Formula	Space group	Case	Theory	Remark	Result
HfAgZn	P-62m	neutral Ag vacancy (next to 2 Ag, 3 Hf and 6 Zn), 27-atom cell	HSE06	-	density of states within about 0.4 eV of the Fermi level 0.538 states/eV per atom
Zr4GaGeC2	P-6m2, hexagonal	neutral missing C atom (V(C)), 32-atom cell, chemical potentials of the pure elements	r2SCAN	-	formation energy 3.4 eV
C40 TaGe2(0001) surface	-	t_film = 11.2 Å	MVS	-	work function 4.5 eV
gamma′-Ni3Al	Pm-3m	Au substituting for Al, 1 in 8	HSE06	doubtful	substitution energy 2.8 eV
beta1-Cu3Al	Fm-3m, cubic	Ge incorporated on the Al sublattice (Ge(Al)), 1 out of 8	PBEsol	doubtful	substitution energy 0.8 eV
Ti6C2N(100) surface	P42/mnm, tetragonal	t_film = 7.4 Å	LDA	-	density of states within about 0.2 eV of the Fermi level 0.874 states/eV per atom
Sn2PtS6	C2/m	sheet, 1 layer	r2SCAN+D3(BJ)	-	computed smallest direct gap 2.230 eV
ordered V2Al2.5Ga0.5	P-1, triclinic	-	LDA	-	density of states within about 0.4 eV of the Fermi level 0.521 states/eV per atom
MgHf2Zr	P4mm, tetragonal	-	PBEsol	-	lowest optical phonon at the zone centre (negative if imaginary) 95.24 cm⁻¹
CdSn4Te5(100) surface	I4, tetragonal	t_film = 9.8 Å	r2SCAN	-	electron affinity 4.0 eV
Ga2Al3	R-3m	(10-11) surface, 10.0 Å film	r2SCAN+SOC	-	density of states within about 0.2 eV of the Fermi level 0.387 states/eV per atom
In4GaAlSb6	C2, monoclinic	Cd incorporated on the In sublattice (Cd(In)) (site 2 of 4), 1 out of 12	r2SCAN	-	density of states within about 0.4 eV of the Fermi level 0.367 states/eV per atom
CsAlCl4(100) surface	Pnma, orthorhombic	t_film = 5.8 Å	LDA	doubtful: it includes the strain energy of another functional's geometry	surface energy 0.1 J/m2
Pt2GeSn	Pmmn	(100) surface, 6.0 Å film	r2SCAN+SOC	-	work function 4.7 eV
Np2NSb	R-3m	-	r2SCAN	-	density of states within about 0.4 eV of the Fermi level 1.175 states/eV per atom; spin polarisation near the Fermi level 54.82 %; largest spin moment on one atom 3.587 μB
Hf2MoTi2S5Se5	Cm, monoclinic	-	r2SCAN+rVV10	-	formation energy -1.4 eV/atom